stibnite (antimony(III) sulfide), Pd<sub>i</sub>; r2SCAN+rVV10; d<sub>NN</sub>(Pd–S) at q = +4 2.46 Å; d<sub>NN</sub>(Pd–S) at q = +2 2.38 Å; d<sub>NN</sub>(Pd–S) at q = 0 2.22 Å; d<sub>NN</sub>(Pd–S) at q = -2 2.41 Å